Calculated properties

Substitutional O on the Si site at the interstitial-type Frank partial dislocation in Si [Fd-3m, cubic] (Burgers vector 1/3⟨111⟩, line along ⟨110⟩, fault plane (111), core structure: 5/7 ring, with every atom fourfold, one defect per 15.4 Å of line) was studied in r2SCAN (remark: this method missed its lab check), where its binding energy to the dislocation (positive if they attract, Fermi level 0.16 eV above the valence band) equals 2.14 eV and its binding energy to the dislocation (positive if they attract, Fermi level 0.42 eV above the valence band) equals 2.14 eV. Within RPBE//rev-vdW-DF2, the dissociation of adsorbed Ni(CH2CHCH2)2 into adsorbed Ni(CH2CHCH2) and CH2CHCH2 on mixed Al/Ni-terminated NiAl(110) precovered with 12.8 aluminum atoms per nm² (slab cell with a surface area of 0.94 nm²) (remark: the surface itself rearranges; it binds differently on the clean surface; the top lies below the separated reactants or products) is found to have an energy of the transition state less that on the clean surface, both relative to the gas of -1.37 eV. A Ga atom (bonded to 4 O; 3.95 Å from the defect) at an O vacancy (charge +2; the missing O was bonded to 1 Ga and 2 Zn; nearest metals Ga at 2.2 Å, Zn at 2.4 Å, Zn at 2.6 Å, Ga at 3.2 Å and Ga at 3.5 Å) in amorphous 1:4:1 indium-gallium-zinc oxide was studied in LAK on r2SCAN geometries (remark: such values missed their lab check; a learned potential made the glass; includes a lasting rearrangement of the glass), where its quadrupole coupling C_Q of ⁷¹Ga equals 19.0 MHz. Within r2SCAN with HSE06 band edges, Pd_i in α-CaF2 (remark: a lower state may be missing; less sure for a partly filled d or f shell; an unsure finite-size correction; the carriers may be the host's own; a charge may not be stable; the host's gap may be too narrow) is found to have a transition level above valence band (+3/+2) of 1.07 eV and a transition level below conduction band (+3/+2) of 8.37 eV. Within ωB97M-V/SMD//B3LYP-D4, the cleavage of the Ge–Ge bond in Ge(GeH3)(OH)2-GeH3 (Ge cluster model) by HF in aqueous solution (4 additional explicit H₂O, etchant at 1 mol L⁻¹, associative reaction path) (remark: this method missed its lab check) is found to have an electronic energy of the reactant complex relative to the separated reactants of -49.2 kJ/mol, an electronic energy of the first transition state relative to the separated reactants (Ge-F forms and 2 H transfers) of -12.7 kJ/mol, an electronic energy of the first intermediate relative to the separated reactants (adduct) of -19.5 kJ/mol, an electronic energy of the second transition state relative to the separated reactants (Ge-Ge breaks) of 57.8 kJ/mol, an electronic energy of the second intermediate relative to the separated reactants (with the bond broken and a new group on the center) of 56.9 kJ/mol and an electronic energy of the third transition state relative to the separated reactants (H transfer) of 66.0 kJ/mol. Within r2SCAN on r2SCAN+rVV10 geometries, a surface Zn atom (bonded to 4 O; 1.2 Å below the adsorbate-free surface's top heavy atom; one of 4 alike) beside reacted Si2Cl6 (split into Cl5Si2 (on O) and Cl (on Zn)) on hydroxylated wurtzite ZnO(0001) surface with 5.6 OH per nm² in bridge sites (adsorbed at a surface density of 0.92 × 10¹⁴ per cm²) (remark: the slab has an unscreened polarization field; other products may be lower) is found to have a Bader charge of Zn (ground state) of 1.30 e, a Bader charge of Zn (with the core hole, counting its charge) of 1.89 e and a range of the initial-state Zn 2p3/2 shifts over the like atoms (highest less lowest) of 0.23 eV. Within r2SCAN+rVV10, CO adsorbed on GaN(10-10), with one NH2 on each top Ga and one H on each top N (coverage 1.01 per nm², intact) (remark: at best metastable, as a reacted form is lower in r2SCAN+rVV10) is found to have a net Bader charge on the adsorbate of -0.03 e and a vacuum level shift on adsorption of 0.05 eV. Within transition-state theory on r2SCAN+rVV10, an isolated Cu adatom on Ru(0001) covered with 0.25 ML of N (remark: not checked against measurements; the slab's magnetism may be an artefact; the added element's arrangement is assumed; the prefactor is assumed, and may be tenfold off) is found to have a rate per path of hopping in the easiest direction (25 °C) of 1.2e+10 s⁻¹, a rate per path of hopping in the easiest direction (100 °C) of 5.4e+10 s⁻¹ and a rate per path of hopping in the easiest direction (250 °C) of 3.1e+11 s⁻¹. Within HISS, Pd on Zr's site in monoclinic ZrO2 [P21/c] (net spin 1 μB at charge -3 and 0 μB at charge -4) (remark: it has rearranged away from the named sites; this method missed its lab check) is found to have a transition level above valence band (-3/-4) of 5.56 eV and a transition level below conduction band (-3/-4) of 0.58 eV. Within LC-ωPBE-D3(BJ)/SMD//B3LYP-D4, hydrolytic Si–O cleavage facilitated by aqueous F⁻ in a Si(OSiH3)3-OH cluster representing SiO2 (3 additional explicit H₂O, etchant at 1 mol L⁻¹, associative reaction path) (remark: this method missed its lab check) is found to have a Gibbs energy of the product complex relative to the separated reactants (25 °C) of 23.5 kJ/mol. A C atom (in C12H33HfN4; bonded to 3 H and N; C-N 1.46 Å; one of 3 alike) of reacted Hf(NEtMe)4 (turned into C12H33HfN4 (with H from the slab, on O)) on hydroxylated bixbyite In2O3(111) surface with 3.4 bridging OH groups per nm² (adsorbed at a surface density of 0.56 × 10¹⁴ per cm²) was studied in HSE06 ΔSCF on r2SCAN+rVV10 geometries (remark: its lab check passed, but had no case like this; other products may be lower), where its core-level C 1s binding energy (from the vacuum level of the adsorbate-free surface, calibrated to one measured line) equals 289.99 eV. Within r2SCAN, an O atom (bonded to 3 In and 1 Ga; 2.69 Å from the defect) at an O vacancy (charge +2; the missing O was bonded to 2 In and 2 Ga; nearest metals Ga at 2.3 Å, Ga at 2.3 Å, In at 2.4 Å, In at 2.4 Å and In at 3.6 Å) in amorphous In-Ga oxide (In:Ga = 2:1) (remark: not checked against measurements; a learned potential made the glass; without the cell's charged background, about 0.2 eV higher per unit of positive charge; with the core hole its sign may differ) is found to have an initial-state O 1s binding-energy shift (relative to its element's mean in the defect-free film) of 0.65 eV and an initial-state O 1s binding-energy shift (relative to the same atom without the defect) of 0.34 eV. An O atom (neighbours Ga at 1.91 Å (which has 5 O), In at 2.09 Å (6 O), In at 2.11 Å (5 O)) in amorphous In-Ga oxide (In:Ga = 1:1) (defect-free, quenched sample 5, 1 eV broadening, energy scale calibrated to ZnO's measured peak) was studied in r2SCAN with a full core hole (remark: such values missed their lab check; a learned potential made the glass), where its onset of the O K-edge absorption (where the cross-section reaches 0.25 Mb) equals 531.57 eV, its centroid of the O K-edge absorption (over 528 to 548 eV) equals 538.62 eV, its peak energy of the O K-edge absorption (1st of 2 peaks) equals 533.0 eV and its peak energy of the O K-edge absorption (2nd of 2 peaks) equals 539.9 eV. Within r2SCAN ΔSCF on HSE06 geometries, a Zr atom (bonded to 7 O at 1.96 to 2.46 Å; 2.7 Å from the defect's centre; 0.9 Å into the amorphous ZrO2 from the interface) at an O vacancy (charge +2; 2.8 Å into the amorphous ZrO2 from the interface) in a stack of a-ZrO2/a-SiO2 stack (remark: atoms' shifts narrowly missed their lab check; one small model of the interface; includes a wider rearrangement of the stack; atoms move off their sites) is found to have a core-level Zr 3d binding-energy shift (relative to the mean line inside the amorphous ZrO2 without the defect) of 0.85 eV. The H_i-H_i associate in cubic Y2O3 (charge +1, spin 1/2, about C1 symmetry, nucleus: O with 4 Y at 2.26 to 2.32 Å and 1 H at 2.43 Å, 2.43 Å from the atom with the most spin) was studied in HSE06 (remark: this charge is never the stable one), where its isotropic ¹⁷O hyperfine coupling a equals -17.8 MHz, its axial ¹⁷O hyperfine coupling b (A∥ = a + 2b) equals -11.7 MHz, its quadrupole coupling eQVzz/h of ¹⁷O equals -1.27 MHz, its field-gradient asymmetry η equals 0.40, its net spin on the atom (in its Voronoi cell) equals 0.067 electrons and its net s spin on the atom (in its PAW sphere) equals 0.003 electrons. Within PBEsol on HSE06 geometries, the Si_Hf-P_Si associate in hafnon (HfSiO4) (charge 0, spin 1/2, about C1 symmetry, nucleus: P with 4 O at 1.50 to 1.57 Å, part of the defect, 3.39 Å from the atom with the most spin) (remark: the isotropic part lacks core polarization; in a test radical the isotropic part was over 25% off the all-electron value) is found to have an isotropic ³¹P hyperfine coupling a of 0.50 MHz and an axial ³¹P hyperfine coupling b (A∥ = a + 2b) of 2.06 MHz. Within LAK on r2SCAN geometries, an In atom (bonded to 5 O; 3.58 Å from the defect) at an O vacancy holding one H (charge -1; as H on metal; the missing O was bonded to 2 In and 2 Zn; nearest metals In at 1.9 Å, Zn at 2.1 Å, Zn at 2.1 Å, In at 2.2 Å and Zn at 3.5 Å) in amorphous In-Zn oxide (In:Zn = 1:2) (remark: such values missed their lab check, which had only other elements; a learned potential made the glass; it may ionize in a larger cell; metals trap two of the electrons, and in HSE06 such forms are almost never as stable as charge +1; the sign means little, as η is near 1) is found to have a quadrupole coupling C_Q of ¹¹⁵In of 171 MHz. a Me-amd overlayer on the mixed Al/Ru-terminated (110) face of RuAl (1.77 nm² cell, Me-amd: N,N'-dimethylacetamidinate) was studied in r2SCAN+rVV10//rev-vdW-DF2 (remark: not checked against measurements; the slab's lower magnetic state isn't used), where its mean formation energy per adsorbate (0.6 per nm², against CH4(g), NH3(g) and H2(g)) equals 3.28 eV, its mean formation energy per adsorbate (1.1 per nm², against CH4(g), NH3(g) and H2(g)) equals 3.21 eV, its mean formation energy per adsorbate (1.7 per nm², against CH4(g), NH3(g) and H2(g)) equals 3.17 eV, its mean formation energy per adsorbate (2.3 per nm², against CH4(g), NH3(g) and H2(g)) equals 3.23 eV, its mean formation energy per adsorbate (2.8 per nm², against CH4(g), NH3(g) and H2(g)) equals 3.27 eV and its mean formation energy per adsorbate (3.4 per nm², against CH4(g), NH3(g) and H2(g)) equals 3.39 eV. the elementary step Si3H8* → SiH3SiHSiH3* + H* on the Si termination of TaSi2(10-12) at 7.9 nm⁻² Br precoverage (slab cell with a surface area of 1.53 nm²) was studied in r2SCAN+rVV10//rev-vdW-DF2 (remark: the same calculation in rev-vdW-DF2 missed its lab check on clean surfaces' barriers; the surface itself rearranges; an adsorbed state may be short-lived; the layer has a lower arrangement that the search missed; the layer rearranges into a higher form than its reference, and a lower one may exist; may include a further rebuilding of the surface; only an estimate, as no saddle converged), where its reverse activation barrier from the separately adsorbed products equals 1.26 eV. Within HSE06, S_O in rutile SnO2 (μ_tot(q = +6) = 0 μB, μ_tot(q = +5) = 1 μB, q = +5 in a metastable atomic configuration) (remark: it has rearranged away from the named sites; one charge is never the lowest (negative U); the same atoms are lower as another defect; an unsure charge correction; one vibration describes it poorly; such values missed their lab check) is found to have a Huang Rhys factor (charge +6, from the geometry of charge +5) of 47, an effective phonon energy (charge +6, along the +6/+5 configuration coordinate) of 58 meV and an effective phonon energy (charge +5, along the +6/+5 configuration coordinate) of 24 meV. Within HSE06, the Cu_i-Sc_Hf associate in monoclinic HfO2 [P2_1/c, monoclinic] (charge -1, spin 1/2, about C1 symmetry, nucleus: O with 4 Hf at 2.12 to 2.30 Å, 2.9 Å from the atom with the most spin) (remark: this charge is never the stable one) is found to have a principal ¹⁷O hyperfine value (smallest in size) of -7.32 MHz, a principal ¹⁷O hyperfine value (middle in size) of -7.50 MHz, a principal ¹⁷O hyperfine value (largest in size) of -29.9 MHz and a core-polarization part of the isotropic ¹⁷O hyperfine coupling of 5.54 MHz. the NH3* + Cl* → NH2* + HCl* reaction on the (131) facet of C54-phase TiSi2 (Si/Ti-terminated, a < b < c) was studied in harmonic transition-state theory on r2SCAN+rVV10//rev-vdW-DF2 (remark: the same calculation in rev-vdW-DF2 missed its lab check on barriers; freeing the products takes more than this barrier; a reactant or product has no intact minimum), where its log10 of the forward rate constant in s⁻¹ (200 °C, per site at unit coverages) equals -11.7, its log10 of the forward rate constant in s⁻¹ (300 °C, per site at unit coverages) equals -7.6 and its log10 of the forward rate constant in s⁻¹ (400 °C, per site at unit coverages) equals -4.7. Within LAK on r2SCAN geometries, a Zn atom (neighbours O at 1.85, 1.90 and 1.93 Å; nearest metal Ga at 3.01 Å; 2.41 Å from the defect) at an O vacancy with one H 2.4 Å away (charge 0; as H on metal; the missing O was bonded to 2 In and 1 Zn; the metals nearest to the vacant site are In at 1.9 Å, In at 2.3 Å, Zn at 2.4 Å, In at 3.2 Å and Zn at 3.3 Å) in amorphous InGaZnO4 of low density (5.53 g/cm³) (remark: a learned potential made the glass; this form is never the stable one in HSE06) is found to have a net s spin on the atom (in its PAW sphere) of 0.000 electrons, a net p spin on the atom (in its PAW sphere) of 0.003 electrons and a net d spin on the atom (in its PAW sphere) of 0.006 electrons. dissociation of adsorbed SiH2I2 into adsorbed SiH2I and adsorbed I on Ni-terminated δ-Ni2Si(100), axes ordered b < a < c, at a CH2CHCH2 precoverage of 2.9 nm⁻² (slab cell with a surface area of 1.05 nm²) was studied in harmonic transition-state theory on optB88-vdW//rev-vdW-DF2 (remark: the same calculation in rev-vdW-DF2 missed its lab check on clean surfaces' barriers; the barrier may be too high, as the path starts above the reactants' lowest state; the saddle has no imaginary mode on a rigid slab; the layer rearranges into a higher form than its reference, and a lower one may exist; the barrier may be too low, as DFT didn't follow the whole path), where its log10 of the reaction probability per collision from the gas (300 °C, if the layer doesn't block it) equals -1.9.